Calculated properties

| compound | symmetry | system | method | result |
|---|---|---|---|---|
| Nb3CP2 | P-3m1 | - | RPBE | D(E) averaged from about 0.4 eV below to about 0.4 eV above E_F 0.673 states/eV per atom |
| TiLuSeO6 | P312 | at 12 gigapascals | PBE | ΔV/V -6.861 % |
| Ta3VC4 | P21/m | -2% biaxial strain in the (001) plane | PBEsol | D(E) averaged from about 0.4 eV below to about 0.4 eV above E_F 0.371 states/eV per atom; energy relative to the unstrained structure 17.65 meV atom⁻¹; average in-plane normal stress (+ tensile, − compressive) -13.60 GPa |
| Sb2STe2 | R3m | under biaxial strain of +0.75% in the (0001) plane | PBE+D3(BJ) | lattice constant a 4.176 Å; unit-cell parameter c 28.43 Å; mass density 6.158 g/cm³; average nearest-neighbor distance 2.906 Å; minimum distance from Sb to its nearest neighbors 2.740 Å; maximum distance from Sb to its first-shell neighbors 3.192 Å |
| PHF2 | P212121 | - | r2SCAN+D3(BJ) | lattice constant a 4.266 Å; length of lattice vector b 6.098 Å; unit-cell parameter c 7.503 Å; mass density 2.381 g/cm³; average nearest-neighbor distance 1.507 Å; minimum distance from H to its nearest neighbors 1.409 Å |
| SnSrAu2O4 | P-3m1 | - | SevenNet-l3i5 (machine-learned potential) | average volume per atom 17.8 Å^3/atom |
| MgCuSe2 | R3m | - | PET-OMat-S (machine-learned potential) | E_form -0.60 eV per atom |
| Sn3GeO4 | Cm | at 6 GPa | rev-vdW-DF2 | calculated direct band gap 1.509 eV |
| MoVNbO8 | Cm | -1% uniaxial deformation along [001] | PET-OMat-S (machine-learned potential) | average volume per atom 13.9 Å^3/atom |
| ordered MoSe0.5Te1.5 | P3m1 | under biaxial strain of -1.5% in the (0001) plane | PBE+D3(BJ) | lattice constant a 3.388 Å; unit-cell parameter c 13.53 Å; mass density 8.066 g/cm³; average nearest-neighbor distance 2.648 Å; minimum distance from Se to its nearest neighbors 2.541 Å; maximum distance from Se to its first-shell neighbors 2.541 Å |
| Ge3C | P3m1 | - | MACE-MPA-0 (machine-learned potential) | average volume per atom 18.7 Å^3/atom |
| Zn2As2O7 | C2/m | under biaxial strain of -2% in the (010) plane | r2SCAN | maximum distance from O to its first-shell neighbors 1.711 Å; relative change in the (010) interplanar spacing 2.523 % |